First-principles data

Compound	Space group	Case	Theory	Remark	Result
H/Si(001)-(2×1) (fully covered apart from the reacting sites)	-	band of the wag of AsH2 bonded to Ge (one mode per cell) at the reacting site after the step AsH3(g) → AsH2* + H* (at the two atoms of one dimer (bare Ge and bare Ge)), 2.4 nm² per periodic cell	r2SCAN+rVV10	not checked against measurements; this method's intensities are noisy on Si and Ge, and weak ones by twofold or more; the product may have lower forms	IR intensity per cell from the dynamic dipole normal to the surface 6.1 km/mol
gas-phase reaction AlMe2(O2CH) → AlHMe2 + CO2	-	-	transition-state theory on ωB97M-V//PBE0-D3(BJ)	not checked against measurements; the saddle lies below the separated products	decadic logarithm of k∞ in s⁻¹ at a temperature of 200 °C -7.1; decadic logarithm of k∞ in s⁻¹ at a temperature of 300 °C -3.4; decadic logarithm of k∞ in s⁻¹ at a temperature of 400 °C -0.8
tetragonal (P42/nmc) HfO2	-	clamped to the polar phase's (011) plane at -3% biaxial strain, in its own lowest orientation	r2SCAN+rVV10	the tetragonal cell is distorted, and is tetragonal only on average	volume per cation site 34.49 Å^3; σ∥ (mean in-plane stress, tensile positive) 0.7 GPa
free-standing rock-salt (Fm-3m) MgO(210) slab with 5 cation layers	-	clean surface	r2SCAN on r2SCAN+rVV10 geometries	not checked against measurements	E_surf (mean of both faces) 1.97 J/m^2; energy relative to the bulk rock salt (Fm-3m) phase 964.4 meV per cation; absolute vacuum-level difference between the two surfaces 0.00 eV
Cu(111) (clean surface)	-	reaction Ru(tmm)(CO)3 → Ru(tmm)(CO)2* + CO* (Ru(tmm)(CO)3 = tricarbonyl(trimethylenemethane)ruthenium) at a full inhibitor layer of aniline (bound by aniline → C6H6N* + ½ H2; 5.4 per nm²), less one molecule per cell,, in-plane cell area 1.48 nm²	rev-vdW-DF2//r2SCAN+rVV10	not checked against measurements; a surface atom is drawn up, over an unknown barrier; from a constrained structure, not a true saddle	apparent activation energy relative to the separated reactants 2.77 eV; Ea from the adsorbed state 3.20 eV; TS energy on the inhibited surface relative to that on the uninhibited surface, each at its best site 2.84 eV
amorphous InGaZnO4 quenched at 270 K/ps	-	Zn atom (with a share of the trapped electrons; neighbours O at 1.91, 1.94 and 2.07 Å; nearest metal In at 2.66 Å; 1.99 Å from the defect) at an O vacancy holding one H (charge -1; as H on metal; the missing O was bonded to 1 In and 3 Zn; nearest metals In at 1.6 Å, In at 1.8 Å, Zn at 2.0 Å, Zn at 3.6 Å and In at 3.9 Å)	HSE06 on r2SCAN geometries	such values missed their lab check; a learned potential made the glass; metals trap two of the electrons, and in HSE06 such forms are almost never as stable as charge +1; includes a lasting rearrangement of the glass; the sign means little, as η is near 1	nuclear quadrupole coupling constant C_Q of ⁶⁷Zn -16.2 MHz; electric-field-gradient (EFG) asymmetry η 0.95
NbAl3	I4/mmm	O migration by the interstitial mechanism	RPBE on rescaled r2SCAN geometries	not checked against measurements	Em (3D diffusion, without ZPE) 1.19 eV; 3D diffusion barrier with r2SCAN zero-point correction 1.20 eV
β-Ga2O3	-	interstitial C atom, defect charge of +4	DFT-r2SCAN	-	O Bader charge (mean of 3 atoms, 1.3 Å from defect centre) -1.27 e; q_Bader(O) for one atom 2.5 Å from the defect center -1.30 e; partial charge q from Bader analysis of one Ga atom 2.6 Å away from the defect center, the lower in signed value of 2 types there 1.90 e; Bader charge of one Ga atom 2.6 Å from the defect center (higher value of the 2 types at that distance) 1.96 e; Ga Bader charge (mean of 2 atoms, 2.7 Å from defect centre) 1.92 e; q_Bader(O) for one atom 2.9 Å from the defect center -1.27 e
AlH2(CH3)(a) → AlH(CH3)(a) + H(a) on the Al-terminated (110) face of Al3Ti	-	-	harmonic transition-state theory on rev-vdW-DF2	this method missed its lab check on barriers	log10(kf/s⁻¹) at 200 °C 9.8; log10(kf/s⁻¹) at 300 °C 10.5; log10(kf/s⁻¹) at 400 °C 11.0; log₁₀(k_−1/s⁻¹), reverse step, per site with θ = 1 for each reacting adsorbate, T = 300 °C 10.5; log10 of the reaction probability per gas-surface collision at 300 °C 0.0
amorphous phase of HfSiO4	-	reaction Hf-O + H2O → Hf-OH + H-O of one molecule with one Hf-O bond, at one 2.01 Å bond selected for a low transition-state energy, attacked Hf coordinated by 6 O, leaving O by 1 Si and 1 Hf, Hf–O–Si angle 103°	r2SCAN+rVV10	a learned potential made the glass; other bonds change too; the attacked bond doesn't fully break	zero-point correction to ETS, with the free gas and the empty glass as reference 0.02 eV; zero-point energy correction to the reaction energy (relative to the free gas and the empty glass) 0.10 eV
wurtzite AlN co-doped with Mg (16.7% of cation sites) and Si (16.7% of cation sites)	-	(0001) film, biaxial strain ε = +2%, one quasi-random cation arrangement in an Al32Mg8Si8N48 cell	r2SCAN+rVV10	-	mean Al charge state from Bader partitioning, positive for electron loss 2.50 e; mean Mg charge state from Bader partitioning, positive for electron loss 1.70 e; mean Si charge state from Bader partitioning, positive for electron loss 3.13 e; mean N charge state from Bader partitioning, positive for electron loss -2.47 e
the gas-phase ion-pair formation e⁻ + Hf(SH)4 → Hf(SH)3⁺ + SH⁻ + e⁻	-	-	r2SCAN-D4//ωB97X-D3(BJ)	not checked against measurements	thermodynamic threshold energy at 0 K 8.83 eV
CuAu-ordered AlGaAs2	P-4m2, no. 115	interstitial P atom, chemically ordered alloy	DD-RSH-CAM	-	distance between P and its nearest neighbor Ga in the +1 charge state 2.25 Å; distance between P and its nearest neighbor Ga in the -1 charge state 2.27 Å
the gas-phase ion-pair formation e⁻ + WHCl4 → WCl4⁺ + H⁻ + e⁻	-	-	PBE0-D3(BJ)//ωB97X-D3(BJ)	not checked against measurements	thermodynamic threshold energy at 0 K 9.34 eV
AlN(10-10) fully covered with Al–NH2 and N–H groups (one adsorbate per top-layer Al or N)	-	band of the scissor of NH2 bonded to Al (3 modes per cell) at the reacting site before the step N-H* + Hf(NEtMe)4 → N-Hf(NEtMe)3* + HNEtMe, 0.9 nm² per periodic cell	r2SCAN+rVV10	-	intensity-weighted band center in the harmonic approximation 1560 cm-1; harmonic wavenumber ν̃ of the deuterated analogue (D instead of H) 1153 cm-1
h-BN	-	interstitial H atom adjacent to a B vacancy, at the measured lattice, charge 0, spin 1, about C2v symmetry, nucleus: N with 3 B at 1.44 to 1.45 Å, 2.36 Å from the atom with the most spin, mean of 2 alike, the higher in isotropic coupling's size of 2 such	DFT-HSE06	-	¹⁴N HFC principal value Aii (lowest in magnitude) 5.39 MHz; intermediate-magnitude principal value of the ¹⁴N hyperfine tensor 5.41 MHz; A(¹⁴N) principal value (largest in magnitude) 9.99 MHz; core contribution to A_iso(¹⁴N) -1.30 MHz